Simulation summary

B3N2P (Fmm2), at 3 GPa by r2SCAN+D3(BJ) => absorption edge at α = 10 μm⁻¹ 2.477 eV, R at 589 nm 27.37 %, refractive index n (λ = 589 nm) 3.194, imaginary part of the refractive index at 589 nm 0.014, refractive index n (λ = 193 nm) 1.688, imaginary part of the refractive index at 193 nm 0.937
Sr2CuO3 (#71), +1.5% biaxial strain in the (100) plane by BLYP => DOS near EF (about ±0.2 eV) 0.122 states/eV per atom
InAl5As4P2 (#156) by PBEsol => computed energy gap 1.41 eV
TiNb2Mn3 (#123), +2.4% uniaxial strain along [001] by PET-OMat-S (machine-learned potential) => V/N 14.2 A^3/atom
KMgAsO4 (#82) by HSE06 => computed minimum direct band gap 5.814 eV, harmonic average of the effective mass of holes over crystal directions 5.488 m_0
C9H7P3 (#2) by r2SCAN+D3(BJ) => harmonic average of the effective mass of holes over crystal directions 2.052 m_0
B7NSb6 (I-4m2) by r2SCAN+D3(BJ) => computed energy gap 0.00 eV
Co6HfTaTiSi6 (#42), at 15 GPa by HSE06 => computed energy gap 0.00 eV
TiAl3Cu12 (#42), +0.5% uniaxial strain along [100] by PBEsol => DOS near EF (about ±0.4 eV) 0.318 states/eV per atom, E_strained − E_unstrained 0.182 meV atom⁻¹, tension-positive uniaxial stress 1.148 GPa
Mn4Co5 (#139) by PBEsol => DOS near EF (about ±0.2 eV) 1.379 states/eV per atom, spin polarization P close to the Fermi level 19.89 %, largest local magnetic moment (spin contribution) 2.298 μ_B
Fe2Pt (#164), at 10 GPa by PET-OMat-S (machine-learned potential) => V/N 12.3 A^3/atom
Si2GeC3 (Cm), Cm order with 36% unlike pairs by GAM (remark: doubtful: it includes the strain energy of another functional's geometry) => energy relative to the Cm ordering with 50% unlike pairs 5.174 meV atom⁻¹
GeSi3C3Sn (P3m1), -2% uniaxial strain along [0001] by PBEsol => DOS near EF (about ±0.4 eV) 0.131 states/eV per atom, tension-positive uniaxial stress -5.042 GPa
C3H6N8O6 (#2), at 2 GPa by r2SCAN+rVV10 (remark: doubtful) => harmonic average of the effective mass of holes over crystal directions 3.944 m_0
NaAc2FeS6 (#225) by BEEF-vdW => V/N 21.9 A^3/atom
MgLa2CoO6 (#148), +0.8% uniaxial strain along [0001] by PBEsol+SOC => DOS near EF (about ±0.2 eV) 0.558 states/eV per atom, largest local magnetic moment (spin contribution) 0.746 μ_B, highest atom-resolved orbital moment mL in absolute value 0.075 μ_B
Ca2IrAlO6 (#12) by PBEsol => net spin moment 0.08 μB per atom
Fe3Ni4 (R3) by MACE-MPA-0 (machine-learned potential) => V/N 11.4 A^3/atom
NaLiZnTe2 (#156), -1.5% biaxial strain in the (0001) plane by PET-OMAD-S (machine-learned potential) => V/N 25.1 A^3/atom
SO2 (#41) by rev-vdW-DF2 => computed minimum direct band gap 3.207 eV
IrCu5 (#123) by BEEF-vdW => V/N 12.8 A^3/atom
TaRu3 (Pmm2), on the lattice of CrRu3 by PBEsol => DOS near EF (about ±0.2 eV) 0.962 states/eV per atom, mean Fermi speed 4.052 10⁵ m/s
SnTiPtSe6 (P-31c) by rev-vdW-DF2 => DOS near EF (about ±0.4 eV) 0.411 states/eV per atom, total energy with respect to the P312-ordered phase -4.689 meV atom⁻¹
Cu5HF4 (#166) by PBEsol => V/N 9.7 A^3/atom
La2Rh4FeBi3 (#115) by PET-OMat-S (machine-learned potential) (remark: not the ground state) => formation energy from the elements -0.41 eV atom⁻¹
Fe2Co2Al (R-3m) by PBEsol => bulk modulus B 199 GPa
L12 TaCo3, +2.25% shear strain between [001] and [110] by EAM (force field) => E_strained − E_unstrained 2.241 meV atom⁻¹, shear stress 2.588 GPa
CoCl2 (#225) by optB88-vdW (remark: not the ground state) => largest local magnetic moment (spin contribution) 2.470 μ_B, relative energy vs. the R-3m polymorph 328.7 meV atom⁻¹; vs experimental value: CoCl2 (rhombohedral, R-3m): ordered moment = 3.1 μB (for Co, neutron diffraction)
Fe14CoPt (#139) by SCAN+rVV10 => DOS near EF (about ±0.4 eV) 0.567 states/eV per atom, spin polarization P close to the Fermi level -33.10 %, largest local magnetic moment (spin contribution) 2.713 μ_B
Ir3Zn4 (#166) by PET-OMat-S (machine-learned potential) => V/N 15.3 A^3/atom
Nb3FeCu (#69), on the lattice of Zr3FeCu by PBEsol => computed energy gap 0.00 eV
Mg2Hg2ZnTe5 (#119), +2% biaxial strain in the (001) plane, other dimensions held by r2SCAN => effective mass of electrons 0.09 m_0